Calculations on an isolated neutral Kr–Pd atom pair (lowest electronic state found, head-on collision, by centre-of-mass energy) with scalar-relativistic Hartree-Fock (remark: not checked against measurements) yield a distance of closest approach (at 1000 eV) of 0.659 Å and a distance of closest approach (at 3000 eV) of 0.4684 Å. Calculations on SiGe (F-43m) with B on 6.25% of the Si sites (1.5×10²¹ cm⁻³) (ordered alloy, periodic array of neutral dopants, at the undoped r2SCAN lattice, no spin-orbit coupling) with HSE06 on r2SCAN geometries (remark: not checked against measurements) yield an energy of the conduction valley at L relative to the band edge (undoped host) of 0.426 eV and a change on doping in the energy of the conduction valley at L relative to the band edge of -0.045 eV. Calculations on Pt2Si in I4/mmm (0.2 at.% excess Pt) with r2SCAN + dilute-defect thermodynamics (remark: this method missed its lab check on diffusion in compounds; a lower path may exist) yield an effective activation energy at 300 °C of diffusion by the Si vacancy, formation plus migration (in the basal plane) of 3.05 eV, an effective activation energy at 300 °C of diffusion by the Pt antisite-vacancy pair, formation plus migration (in the basal plane) of 3.72 eV and an effective activation energy at 300 °C of diffusion by the Si antisite-vacancy pair, formation plus migration (in the basal plane) of 6.72 eV. With DFT-PBEsol, we obtain for the step along the [1-210] direction, of the type produced by an offcut toward (10-10), on the (10-11)-oriented surface of Ru in P6<sub>3</sub>/mmc, No. 194 (unreconstructed, terrace ending in a close pair of planes, one layer high, from the vicinal (30-32) surface with terraces 13.4 Å wide, lowest-energy edge termination in PBEsol, whose least coordinated atom is Ru with 8 neighbours, for the Ru atom with 10 neighbours within 3.15 Å) an outward displacement from the bulk site (normal to the vicinal surface) of 0.00 Å, a mean change in its bond lengths from the bulk of -0.5 % and a centre of its occupied d states (relative to the Fermi level) of -2.97 eV. Calculations on the gas-phase dissociation TaF5(NCMe)⁻ → TaF4(NCMe) + F⁻ (NCMe: acetonitrile) with ωB97M-V//ωB97X-D3(BJ) (remark: not checked against measurements) yield a dissociation energy at 0 K of 3.95 eV. With a collision-limit estimate on r2SCAN-D4//PBE0-D3(BJ), we obtain for the gas-phase reaction SiF3(OiPr) → SiF2(OiPr) + F (remark: not checked against measurements) a log10 of an upper bound on the high-pressure rate constant in s⁻¹ (200 °C) of -55.7, a log10 of an upper bound on the high-pressure rate constant in s⁻¹ (300 °C) of -42.9 and a log10 of an upper bound on the high-pressure rate constant in s⁻¹ (400 °C) of -33.9. Calculations on CF<sub>2</sub> on a-SiO<sub>2</sub> with 2.1 Me3SiO and 2.1 OH per nm² (coverage 0.69 per nm², intact) with r2SCAN+rVV10 (remark: not checked against measurements; one small patch, and a learned potential made the glass; the surface is metastable, as it has a lower form; at best metastable, as a reacted form is lower in r2SCAN+rVV10) yield an adsorption energy (negative if bound) of -0.33 eV. Calculations on V<sub>Ni</sub> in Ni<sub>3</sub>Si in Pm-3m, No. 221 with PBEsol + dilute-defect thermodynamics with r2SCAN vibrations (remark: the same calculation in r2SCAN missed its lab check on diffusion in compounds; uses lower magnetic states in which it wasn't relaxed) yield a log10 of the equilibrium concentration per lattice site at 400 °C (stoichiometric crystal) of -11.3, a log10 of the equilibrium concentration per lattice site at 400 °C (0.2 at.% excess Ni) of -12.8 and a log10 of the equilibrium concentration per lattice site at 400 °C (0.2 at.% excess Si) of -9.9. Calculations on an isolated neutral Cu–Lu atom pair (lowest electronic state found, head-on collision, by centre-of-mass energy) with scalar-relativistic Hartree-Fock (remark: not checked against measurements) yield a distance of closest approach (at 3 eV) of 1.947 Å, a distance of closest approach (at 10 eV) of 1.602 Å, a distance of closest approach (at 30 eV) of 1.333 Å, a distance of closest approach (at 100 eV) of 1.071 Å, a distance of closest approach (at 300 eV) of 0.851 Å and a distance of closest approach (at 1000 eV) of 0.644 Å. With HSE06-D3(BJ)//r2SCAN+rVV10, we obtain for the reaction CaCl* + F* + HCl(g) → CaCl2* + HF(g) at a top Ca atom (originally bonded to 7 F) on CaF<sub>2</sub> (111) surface (1.52 nm² cell) (remark: not checked against measurements) a reaction energy of the ligand's uptake of -0.24 eV. Calculations on a Cl atom (bonded to Hf of the surface) of reacted SOCl2 (split into ClOS (on Hf and O) and Cl (on Hf)) on HfO<sub>2</sub>(-111) (monoclinic, hydroxylated, 2.3 terminal OH nm⁻² + 2.3 bridging OH nm⁻²) (coverage 0.76 per nm²) with HSE06 ΔSCF on r2SCAN+rVV10 geometries (remark: its lab check passed, but had no case like this; other products may be lower) yield a core-level Cl 2p3/2 binding energy (from the vacuum level of the adsorbate-free surface, calibrated to one measured line) of 203.20 eV. With RPBE on rescaled rev-vdW-DF2 geometries, we obtain for Pt in place of one Co atom in the top plane of the ferromagnetic Co(0001) surface (remark: the same calculation in rev-vdW-DF2 missed its lab check on pure metals) a substitution energy (Pt taken from solid Pt, Co returned to ferromagnetic solid Co) of -0.74 eV and a segregation energy (from the like site 4.0 Å deep, negative if this site is favored) of -0.54 eV. Calculations on the reaction HBr(g) → Br(surface) + 1/2 H2(g) on initially bare Si0.5Ge0.5(100), with buckled dimers (p(2×2)), after adsorbing 9.8 Br per nm² (1.23 nm² cell) with r2SCAN+rVV10 (remark: this method missed its lab check on metals; a rebuilt layer, which a real surface needn't reach; one random arrangement of the alloy) yield a mean reaction energy (from zero up to this coverage) of -1.21 eV. With TASK, we obtain for hexagonal Si<sub>3</sub>Ti<sub>5</sub> (remark: not checked against measurements) a product ρλ of resistivity and mean free path (constant mean free path, along a) of 27.5 ×10⁻¹⁶ Ω m², a product ρλ of resistivity and mean free path (constant mean free path, along c) of 16.0 ×10⁻¹⁶ Ω m² and a product ρλ of resistivity and mean free path (constant mean free path, averaged over directions) of 22.2 ×10⁻¹⁶ Ω m². Calculations on HfCl4 adsorbed on a full inhibitor layer of butanethiol (bound by BuSH → C4H9* + S* + ½ H2; 2.7 per nm²) on clean tungsten (110) surface (1.48 nm² cell) with r2SCAN+rVV10 yield a shortest distance from the molecule's Hf to an inhibitor's H of 2.91 Å, a height of the precursor's Hf above the undisturbed layer's top heavy atom of 1.3 Å and a net Bader charge of the adsorbed molecule of -0.02 e. With r2SCAN+rVV10, we obtain for a surface N atom (bonded to 2 Si, and to Hf of the adsorbate; 0.4 Å below the adsorbate-free surface's top heavy atom; one of 3 alike) beside the adsorbed product of the step HfCl4 → HfCl3* + Cl* on pristine β-Si<sub>3</sub>N<sub>4</sub>(0001) (coverage 0.67 per nm²) (remark: the surface is metastable, as it has a lower form; the product may have lower forms) a shortest bond length N-Si of 1.70 Å, a longest bond length N-Si of 1.75 Å and a bond length N-Hf (to the adsorbate) of 2.12 Å. Calculations on the second intermediate in the aqueous cleavage of the Si-O bond of SiH-O at a corner of the cage Si4O6, whose other corners bear H (a cluster model of hydrogen silsesquioxane) by water (helped by H3PO4) (3 further explicit waters, etchant at 1 mol/L, associative path; at this point: adduct) with ωB97M-V/SMD//B3LYP-D4 yield a Si-O Wiberg bond order (bond to the leaving group) of 0.53, an intrinsic atomic orbital charge on the central Si of 1.55 e and an intrinsic atomic orbital charge on the leaving O of -1.00 e. Calculations on an extra Sr atom in fluorosilicate glass (SiOF) with 7% F (charge +2, Fermi level at mid-gap, mean over cells' lowest sites) with DFT (r2SCAN) (remark: not checked against measurements; the glass is a bond-switching model) yield a solution energy (against bulk Sr) of -2.39 eV and a solution energy (against a free Sr atom) of -4.22 eV. Calculations on the reaction Si-O + HF → Si-F + H-O of one molecule with one Si-O bond in a-Al<sub>2</sub>SiO<sub>5</sub> (at one 1.63 Å bond picked as typical, with the attacked Si bonded to 4 O, and the leaving O to 2 Si at an angle of 170° to the bond) with rev-vdW-DF2 on r2SCAN+rVV10 geometries (remark: barely checked against measurements; a learned potential made the glass; other bonds change too; probably about 0.2 eV too low, to judge by coupled cluster on molecules; the search is unsure in glasses with a metal; the highest of 2 saddles) yield a transition-state energy (relative to the free gas and the empty glass) of 0.92 eV. With rev-vdW-DF2, we obtain for CH<sub>2</sub>C(O)CC(CH)O* dissociation into CH<sub>2</sub>C(O)CCO* and CH* on Ir(211) a C-C distance in the transition state (breaking bond) of 2.25 Å, a magnitude of the transition state's imaginary frequency (rigid slab) of 371 cm-1, a net Bader charge on the adsorbate in the transition state of -0.77 e and a zero-point correction to the forward barrier of -0.10 eV. Calculations on Au<sub>Pt</sub> in Pt with DFT-PBEsol (remark: this method missed its lab check) yield a relaxation volume of 1.8 Å³, a slope of the formation energy with tensile biaxial strain in the (111) plane of -25 meV/% and a slope of the formation energy with tensile strain under uniaxial stress along [100] of -6 meV/%. With scalar-relativistic r2SCAN, we obtain for an isolated neutral Rb–Pd atom pair (lowest electronic state found) a highest occupied orbital energy (2.2 Å apart) of -3.10 eV and a highest occupied orbital energy (2.4 Å apart) of -3.11 eV. With hybrid DFT (HSE06), we obtain for Sn<sub>i</sub> in β-CSi (in the lowest form on its migration path) (remark: a rival form or path lies close; not checked against measurements) a lowest principal value of the elastic dipole (positive if it expands the crystal) (charge +4, Fermi level at the valence band top) of 27.4 eV, a middle principal value of the elastic dipole (positive if it expands the crystal) (charge +4, Fermi level at the valence band top) of 27.7 eV and a highest principal value of the elastic dipole (positive if it expands the crystal) (charge +4, Fermi level at the valence band top) of 27.7 eV. With harmonic transition-state theory on rev-vdW-DF2, we obtain for cyclo[CH(SiCl<sub>3</sub>)CHCHCHCH]* → Cp* + SiCl<sub>3</sub>* (* = adsorbed) on Si-terminated tetragonal MoSi<sub>2</sub>(112) (remark: this method missed its lab check on barriers; the surface itself rearranges; the saddle is mainly another motion than the bond's breaking) a log10 of the backward rate constant in s⁻¹ (300 °C, per site at unit coverages) of -1.7.